TiGeSi (No. 22) was studied in PBE, where its mean atomic volume equals 15 A^3/atom.
Within PBE, ZrTiN2 (R-3m) is found to have a mean atomic volume of 11 A^3/atom.
In₂Ga₃As₃N₂ (No. 5) was studied in r2SCAN, where its mean atomic volume equals 19 A^3/atom.
Within PET-MAD-S 1.6 (machine-learned potential), K₃TeF (No. 166) is found to have a mean atomic volume of 29 A^3/atom.